Relaxed structures from a DFT study of one Si atom on free-standing monolayer 1H-WS2 with two S vacancies, one in each face and as close as they can be

They can include metastable forms, forms that only their symmetry keeps from distorting, and reference structures, such as a clean host or a free molecule. Many lattices were held, and may come from another functional. Learned potentials proposed many of the starting structures, and made any amorphous part.

A sheet (52 S, 1 Si and 27 W atoms), relaxed in r2SCAN+rVV10:
80
Lattice="14.2861 8.2481 0 -14.2861 8.2481 0 0 0 17" pbc="T T F"
S -4.762 2.749 6.915
S 4.76 2.749 6.916
S -9.558 5.518 6.939
S -6.361 5.502 6.904
S -3.174 5.5 6.906
S -0.001 5.461 6.94
S 3.172 5.499 6.906
S 6.358 5.501 6.904
S 9.555 5.517 6.94
S -7.938 8.246 6.906
S -4.763 8.248 6.901
S -1.586 8.237 6.905
S 1.583 8.237 6.905
S 4.761 8.248 6.9
S 7.936 8.246 6.905
S -6.343 11.005 6.905
S -3.177 10.998 6.906
S -0.002 10.998 6.916
S 3.175 10.998 6.905
S 6.34 11.005 6.904
S -1.562 2.723 6.952
S 1.561 2.723 6.952
S -11.148 8.239 6.952
S 11.146 8.238 6.952
S -1.579 13.782 6.953
S 1.576 13.783 6.952
W -0.001 3.637 8.523
W -6.359 3.671 8.465
W -3.18 3.682 8.476
W 3.178 3.682 8.476
W 6.356 3.67 8.466
W -11.137 6.429 8.522
W -7.938 6.421 8.474
W -4.767 6.416 8.462
W -1.594 6.412 8.474
W 1.591 6.412 8.474
W 4.765 6.416 8.462
W 7.935 6.421 8.473
W 11.134 6.429 8.523
W -9.509 9.16 8.476
W -6.348 9.167 8.462
W -3.175 9.16 8.462
W -0.001 9.154 8.466
W 3.172 9.16 8.462
W 6.345 9.168 8.461
W 9.507 9.16 8.476
W -4.758 11.91 8.474
W -1.601 11.902 8.477
W 1.598 11.902 8.476
W 4.755 11.911 8.473
W -1.679 0.968 8.577
W 1.677 0.969 8.577
W -0.001 14.558 8.577
Si 0 0 9.892
S -4.78 2.759 10.025
S 4.778 2.759 10.026
S -9.518 5.494 10.041
S -6.352 5.501 10.027
S -3.188 5.512 10.034
S -0.001 5.507 10.042
S 3.186 5.513 10.034
S 6.349 5.501 10.027
S 9.515 5.494 10.041
S -4.764 8.248 10.021
S -1.59 8.246 10.028
S 1.588 8.246 10.028
S 4.761 8.248 10.02
S -7.92 8.251 10.034
S 7.917 8.252 10.033
S -6.348 10.997 10.028
S -3.182 10.979 10.034
S -0.001 10.978 10.026
S 3.18 10.98 10.033
S 6.346 10.997 10.027
S -1.635 2.784 10.1
S 1.633 2.784 10.1
S -11.059 8.27 10.099
S 11.056 8.27 10.099
S -1.596 13.689 10.1
S 1.594 13.689 10.099

A sheet (52 S, 1 Si and 27 W atoms, net moment 2 μB), relaxed in r2SCAN+rVV10:
80
Lattice="14.2861 8.2481 0 -14.2861 8.2481 0 0 0 17" pbc="T T F"
S -1.542 2.684 6.686
S 1.539 2.684 6.686
S -4.752 2.765 6.66
S 4.748 2.765 6.662
S -9.556 5.538 6.673
S -6.357 5.524 6.659
S -3.166 5.501 6.66
S -0.001 5.487 6.675
S 3.164 5.5 6.661
S 6.354 5.523 6.66
S 9.554 5.539 6.675
S -11.214 8.274 6.685
S -7.962 8.273 6.66
S -4.763 8.272 6.659
S -1.587 8.265 6.659
S 1.585 8.265 6.66
S 4.761 8.27 6.659
S 7.959 8.273 6.661
S 11.211 8.274 6.686
S -6.346 11.025 6.659
S -3.162 11.04 6.661
S -0.001 11.035 6.66
S 3.159 11.039 6.66
S 6.343 11.024 6.659
S -1.536 13.854 6.685
S 1.534 13.853 6.683
W -0.001 3.643 8.244
W -6.35 3.688 8.216
W -3.162 3.663 8.22
W 3.159 3.662 8.222
W 6.347 3.687 8.217
W -7.95 6.442 8.22
W -4.76 6.432 8.215
W -1.587 6.427 8.22
W 1.585 6.426 8.221
W 4.757 6.431 8.216
W 7.947 6.442 8.221
W -11.152 6.46 8.242
W 11.151 6.461 8.244
W -9.556 9.187 8.221
W -6.358 9.188 8.215
W -3.172 9.194 8.216
W -0.001 9.19 8.217
W 3.169 9.193 8.216
W 6.356 9.187 8.215
W 9.552 9.188 8.221
W -4.753 11.944 8.221
W 4.751 11.944 8.22
W -1.572 11.963 8.221
W 1.571 11.963 8.22
W -1.462 0.867 8.267
W 1.458 0.866 8.266
W 0 14.833 8.263
S -1.574 2.712 9.8
S 1.571 2.709 9.798
S -4.759 2.769 9.774
S 4.755 2.768 9.774
S -9.539 5.529 9.782
S -6.353 5.522 9.773
S -3.173 5.506 9.776
S -0.001 5.507 9.783
S 3.17 5.505 9.777
S 6.35 5.522 9.775
S 9.537 5.529 9.783
S -11.175 8.287 9.799
S -7.954 8.276 9.776
S -4.764 8.271 9.77
S -1.588 8.269 9.775
S 1.586 8.269 9.775
S 4.761 8.271 9.771
S 7.952 8.276 9.777
S 11.172 8.289 9.8
S -6.349 11.021 9.775
S -3.162 11.032 9.777
S -0.001 11.028 9.775
S 3.161 11.032 9.776
S 6.346 11.022 9.774
S -1.539 13.816 9.798
S 1.54 13.814 9.798
Si 0 0.02 10.341
